{"compound": "Rh6CaP4", "space_group": "P-6m2", "method": "isotropic Eliashberg theory in PBEsol", "superconducting temperature by isotropic Eliashberg theory [K]": 2.2}
{"compound": "Th2MoC2", "space_group": "C2/m", "method": "r2SCAN", "density [g/cm³]": 10.36, "energy above competing phases [meV/atom]": 73, "cohesive energy [eV/atom]": 6.83, "states at Fermi level [per eV per atom]": 0.49}
{"compound": "InSb3Te2", "space_group": "P-3m1", "method": "r2SCAN+rVV10", "formation energy [eV/atom]": -0.1}
{"compound": "GaZr3", "space_group": "Pm-3m", "method": "r2SCAN", "formation energy [eV/atom]": -0.4}
{"compound": "PbHgP14", "space_group": "Pnma", "method": "r2SCAN", "formation energy [eV/atom]": -0.1}
{"compound": "GaCaBr3", "space_group": "R-3", "method": "vdW-DF3-opt2", "magnetic moment [μB/atom]": 0.0}
{"compound": "Ta2Na2O5F2", "space_group": "Ima2", "method": "r2SCAN", "calculated band gap [eV]": 3.7}
{"compound": "Th2PbON", "space_group": "I-4m2", "method": "r2SCAN", "formation energy [eV/atom]": -2.2}
{"compound": "RhOF", "space_group": "Pmn21", "method": "DD-r2SCANH with spin-orbit coupling", "calculated band gap [eV]": 1.4}
{"compound": "CaZrHg6", "space_group": "Fm-3m", "method": "r2SCAN", "formation energy [eV/atom]": -0.3}
{"compound": "tetragonal KN3", "space_group": "I4/mcm", "method": "HSE06", "calculated least direct gap [eV]": 5.52, "density [g/cm³]": 1.98, "energy above competing phases [meV/atom]": 6, "measured": "density 2.04 g/cm³ (293 K)"}
{"compound": "RbCaLuCN2F4", "space_group": "Pnma", "method": "HSE06", "calculated band gap [eV]": 5.6}
{"compound": "NbCl4", "space_group": "C2/m", "method": "r2SCAN+rVV10", "remark": "without LO-TO splitting", "highest zone-center phonon [cm-1]": 392}
{"compound": "Ga2CaBr4", "space_group": "Cmmm", "method": "r2SCAN+D3", "density [g/cm³]": 3.40, "energy above competing phases [meV/atom]": 92}
{"compound": "ThIrAu", "space_group": "I4/mmm", "method": "r2SCAN", "formation energy [eV/atom]": -0.9}
{"compound": "TlH2SCl", "space_group": "Pmma", "method": "the Wannier-Mott model (on r2SCAN's masses and permittivity)", "radius of the exciton by the Wannier-Mott model [Å]": 9.4, "binding energy of the exciton by the Wannier-Mott model [eV]": 0.218}
{"compound": "Sc2CI2", "space_group": "R-3m", "method": "r2SCAN+rVV10", "volume [Å³/atom]": 23}
{"compound": "PbGaO(BO3)", "space_group": "Pnma", "method": "r2SCAN+rVV10", "formation energy [eV/atom]": -2.1}
{"compound": "KSi4Se10H3", "space_group": "R3", "method": "r2SCAN+rVV10", "magnetic moment [μB/atom]": 0.0}
{"compound": "PbHgO3", "space_group": "R-3c", "method": "PBEsol", "magnetic moment [μB/atom]": 0.0}
{"compound": "LiMgVO4", "space_group": "Cmcm", "method": "r2SCAN", "magnetic moment [μB/atom]": 0.0}
{"compound": "Ru2LaCP", "space_group": "Cmcm", "method": "r2SCAN", "formation energy [eV/atom]": -0.7}
{"compound": "β-Y2Si2O7", "method": "r2SCAN", "formation energy [eV/atom]": -3.5}
{"compound": "ordered SnI1.5Br0.5", "space_group": "P21/m", "method": "r2SCAN+rVV10", "volume [Å³/atom]": 38}